Simulation summary

Calculations on the calcium titanium oxide Ca2TiO4 in P21/c with DFT (r2SCAN) yield a theoretical density of 3.67 g/cm³, an energy above the convex hull of competing phases of 24 meV/atom and a crystal binding energy relative to isolated atoms of 6.25 eV atom⁻¹. Calculations on C15 Mg2Pr with DFT (PBE) yield a theoretical density of 3.80 g/cm³, an energy above the convex hull of competing phases of 15 meV/atom and a density of states at the Fermi level of 1.05 per eV per atom. With DFT (r2SCAN), we obtain for the cesium niobium selenide CsNb2Se4 in Pmm2 a theoretical density of 5.35 g/cm³, an energy above the convex hull of competing phases of -28 meV/atom and a crystal binding energy relative to isolated atoms of 4.60 eV atom⁻¹. With DFT (r2SCAN), we obtain for LiGe2N3 in Cc a theoretical density of 4.93 g/cm³, an energy above the convex hull of competing phases of 46 meV/atom and a crystal binding energy relative to isolated atoms of 4.36 eV atom⁻¹. With DFT (r2SCAN), we obtain for the platinum gallium silicide Pt3Ga5Si in P3m1 a theoretical density of 10.37 g/cm³, an energy above the convex hull of competing phases of 7 meV/atom, a crystal binding energy relative to isolated atoms of 4.59 eV atom⁻¹ and a density of states at the Fermi level of 0.34 per eV per atom. Calculations on the barium lead zinc fluoride BaPb3ZnF10 in Cm with DFT (r2SCAN) yield a theoretical density of 7.08 g/cm³, an energy above the convex hull of competing phases of 4 meV/atom and a crystal binding energy relative to isolated atoms of 4.28 eV atom⁻¹. Calculations on Na2Hf3Pd5 intermetallic in P4mm with r²SCAN+rVV10 yield a theoretical density of 9.51 g/cm³, a crystal binding energy relative to isolated atoms of 5.01 eV atom⁻¹ and a density of states at the Fermi level of 0.396 per eV per atom. Calculations on D022-Ga3Ti in I4/mmm with r²SCAN+rVV10 yield a theoretical density of 6.98 g/cm³, an energy above the convex hull of competing phases of -42 meV/atom, a crystal binding energy relative to isolated atoms of 3.92 eV atom⁻¹ and a density of states at the Fermi level of 0.32 per eV per atom. With r²SCAN+rVV10, we obtain for the cesium cadmium chloride Cs3CdCl5 in I4/mcm a theoretical density of 3.69 g/cm³, an energy above the convex hull of competing phases of 28 meV/atom and a crystal binding energy relative to isolated atoms of 3.19 eV atom⁻¹. Calculations on the samarium iron boride SmFe2B2 in Fddd with DFT (PBEsol) yield a theoretical density of 7.74 g/cm³ and a density of states at the Fermi level of 0.84 per eV per atom. Calculations on ThAl intermetallic in Cmcm with DFT (PBE) yield a theoretical density of 8.05 g/cm³, an energy above the convex hull of competing phases of 22 meV/atom, a crystal binding energy relative to isolated atoms of 5.18 eV atom⁻¹ and a density of states at the Fermi level of 1.04 per eV per atom. In experiments on it, the density is 8.111 g/cm³ (X-ray density). With DFT (r2SCAN), we obtain for orthorhombic barium cerate in Pnma a theoretical density of 6.30 g/cm³, an energy above the convex hull of competing phases of -39 meV/atom and a crystal binding energy relative to isolated atoms of 6.33 eV atom⁻¹. Experiment gives it a density of 6.355 g/cm³ (perovskite type, X-ray cell volume).